Q: What does r2SCAN give for Ru3CuGa4 (space group R-3m) (at 4 GPa)?
A: The length of lattice vector a is 4.212 Å, the c is 20.55 Å, the ρ is 10.19 g cm⁻³, the mean nearest-neighbour (NN) spacing is 2.536 Å, the shortest center-to-vertex distance in the Ga coordination polyhedron is 2.510 Å and the longest Ga–X distance (X = first-shell neighbor) is 2.967 Å.